Calculated properties

When the recoil ejection of H from the surface of initially clean Ge(100)-p(2×2) (asymmetric dimers) with 3.1 HF/nm² added (H knocked outward at 0° to the surface normal, starting 0.12 Å below the highest atom, 1 H-Ge bond to the substrate, 1.28 nm² supercell at 0 K) is calculated with r2SCAN (remark: on a coarse k-mesh that may miss the band edges), the calculated bandgap (E$_{g}$) of the slab model before recoil momentum is imparted is 1.42 eV. We ran r2SCAN on the (100) surface of BeTe (F-43m) (19.8 Å slab, with a stepped cut in a cell of 5.66 × 5.66 Å) (remark: the clean faces are a reconstruction, which may need heat to form; may depend on the slab's thickness; on a k-mesh that may miss the band edges) and found that its calculated slab E$_{g}$ (incl. surface states) is 2.00 eV. When the recoil ejection of GeH2 from the surface of slab of Si$_{0.5}$Ge$_{0.5}$(100)-(2×1) with each dimer atom capped by a single H and HCl subsequently added at an areal density of 2.4 nm⁻² (whole GeH$_{2}$ group kicked along the outward surface normal, 2 Ge–Si bonds to the surface, group's Ge atom 3.18 Å below the topmost atom, 1.22 nm² cell, 0 K) is calculated with r2SCAN (remark: on a coarse k-mesh that may miss the band edges), the calculated bandgap (E$_{g}$) of the slab model before recoil momentum is imparted is 1.84 eV. When the recoil ejection of SiH from the surface of Si–H-terminated 4H-SiC(0001) (one H on each outermost Si) (whole SiH group kicked along the outward surface normal, 3 Si–C bonds to the surface, group's Si atom 1.49 Å below the topmost atom, 0.98 nm² cell, 0 K) is calculated with r2SCAN (remark: on a coarse k-mesh that may miss the band edges), the calculated bandgap (E$_{g}$) of the slab model before recoil momentum is imparted is 3.14 eV. When the recoil ejection of Si2HF3 from the surface of Si(111), with one H on each top Si atom, then modified (added HF: 2.6 per nm²) (kick along the outward normal to the group Si2HF3 as a whole, which has 2 Si-Si bonds to the surface and whose Si lies 2.96 Å below the highest atom, 1.15 nm² cell at 0 K) is calculated with r2SCAN (remark: on a coarse k-mesh that may miss the band edges), the calculated bandgap (E$_{g}$) of the slab model before recoil momentum is imparted is 1.56 eV. When the recoil ejection of Br from the surface of non-crystalline InGaZnO$_{4}$ with OH, rearranged, then with 1.7 bromine per nm² replacing OH (Br knocked outward at 0° to the surface normal, starting 0.85 Å below the highest atom, 1 Br-Ga bond to the substrate, 1.16 nm² supercell at 0 K) is calculated with r2SCAN (remark: a learned potential made the glass; on a coarse k-mesh that may miss the band edges), the calculated bandgap (E$_{g}$) of the slab model before recoil momentum is imparted is 2.02 eV. When a (110)-oriented surface of BP (boron monophosphide) (F$\bar{4}$3m, No. 216) (19.2 Å thick slab, relaxed (1×1) surface cell, cleaved between planes 1.60 Å apart, both surfaces terminated by B and P) is calculated with r2SCAN (remark: on a k-mesh that may miss the band edges), the calculated slab E$_{g}$ (incl. surface states) is 0.64 eV.